crystal, system, method, remark, work-function modification Δϕ due to the coating [eV]
adsorbate-free Ni(111) surface, "ordered monolayer of the phosphonic acid C12H11O3P (R-PO(OH)2 → RPO3H* + ½ H2, R = biphenyl-4-yl), 4.81 molecules per nm², 2 per cell", r2SCAN+rVV10 on rev-vdW-DF2 geometries, this kind of calculation missed its lab check; such changes were mostly too negative, -1.53